Simulation summary

TbYCr₂O₈ (F222) / r2SCAN+U / hole mass along the a-axis 3.1 m_0 / effective hole mass parallel to b 10 m_0 / m*_h,∥c 11 m_0
Tl₂PbP₂O₇ (R32) / DFT-r2SCAN / hole effective mass m_h* in the (001) plane 0.63 m_0 / m*_h,∥c 0.86 m_0
Na₂ReN₃ (Cmc2₁) / DFT-r2SCAN / m*_h,∥c 4.5 m_0 / effective hole mass parallel to b 4.5 m_0 / hole mass along the a-axis 30 m_0
CaBeF₄ (I4₁/amd) / DFT-r2SCAN / hole effective mass m_h* in the (001) plane 5.4 m_0 / m*_h,∥c 11 m_0
K₂VPN₄ (I-4) / DFT-r2SCAN / hole effective mass m_h* in the (001) plane 0.92 m_0 / m*_h,∥c 1.2 m_0
BeAlSiO₄(OH) (P2₁/c) / DFT-r2SCAN / hole band mass in a direction inclined at 18° to [100] 1.3 m_0 / hole effective mass at 18 degrees from the direction perpendicular to the ab plane 14 m_0 / effective hole mass parallel to b 19 m_0
chalcopyrite GaSb₀.₅As₀.₅ / r2SCAN+rVV10 / hole effective mass m_h* in the (001) plane 0.33 m_0 / m*_h,∥c 0.31 m_0
Sr₂LaAgTe₄ (P2/m) / r2SCAN+rVV10 / effective hole mass parallel to b 0.28 m_0 / [101] hole mass 0.73 m_0 / [10−1] hole mass 6.3 m_0